Computed values

Compound & Case & Theory & Remark & Lower limit of log10 of the uptake rate on oxidized W over that on SiO$_{2}$ at 150 °C & Lower limit of log10 of the uptake rate on oxidized W over that on SiO$_{2}$ at 350 °C & log10 of the oxidized-W/SiO$_{2}$ uptake rate ratio, upper limit, at 150 °C & log10 of the oxidized-W/SiO$_{2}$ uptake rate ratio, upper limit, at 350 °C \\
\hline
WO$_{3}$ (amorphous, OH: 4.1 nm⁻², W native oxide model) vs SiO$_{2}$ (amorphous, OH: 4.1 nm⁻²) & initial uptake of dichlorobis(cyclopentadienyl)hafnium with no inhibitor, precursor at 10 Pa & transition-state theory on optB88-vdW//r2SCAN+rVV10 (no better than guessing on published processes) & r2SCAN+rVV10 missed its lab check on sticking probabilities; first steps on ideal surfaces, not a film's selectivity; one patch of a glass that a learned potential made; the limits are for a further step that takes 1 s or no time; the reference surface relaxed to a lower form; the slab has a lower form; this approach missed its lab check on selectivity; uptake on SiO2 may be too low; uptake on oxidised W may be too low & -0.1 & 1.3 & 0.9 & 2.8 \\